DFT results

| crystal | system | theory | remark | reaction energy (from the separated reactants to the product) [eV] |
|---|---|---|---|---|
| otherwise Cl-terminated Si(001)-(2×1) | reaction SiHCl(g) → SiHCl* (addition to dangling bonds; the Si atom bridges the two sites) at the two atoms of one dimer (bare Si and bare Si), 2.36 nm² cell | RPBE//r2SCAN+rVV10 | not checked against measurements | -2.42 |